DFT results

| formula | case | functional | remark | vertical emission energy for radiative capture of an electron by the defect in charge state 0 [eV] | vertical absorption energy for exciting an electron from the defect at charge -1 to the conduction band [eV] |
|---|---|---|---|---|---|
| monoclinic HfO₂ | S replacing O neighboring a H interstitial defect, O site type: 3 × Hf at mean 2.08 Å, spin polarization 1 μB at q = 0 and 0 μB at q = -1 | HSE06 hybrid DFT | one charge is never the lowest (negative U); such energies were too low in their lab check | 1.01 | 4.44 |